Calculated properties

Q: What does r2SCAN meta-GGA give for a dangling bond on a Ga atom bonded to three N, with H added, near the interface of SiO2 on GaN(1-100) (0.7 Å into the GaN from interface 2) (remark: one site in one model; a lower structure may be missing; a form with H as a separate proton is probably lower; not checked against measurements)?
A: The Eb,H (positive if bound) w.r.t. interstitial H 5.7 Å into GaN at EF = EV(GaN) is -1.32 eV.

Task: estimate the HSE06 on r2SCAN geometries result for heavily doped CdTe (F-43m) with 3.12% substitution of Te by P ([P] = 4.5×10²⁰ cm⁻³) (periodic array of neutral dopants, at the undoped r2SCAN+rVV10 lattice, no spin-orbit coupling) (remark: this method missed its lab check).
Answer: calculated dopant-induced band-gap change ΔEg between host-derived band edges -0.046 eV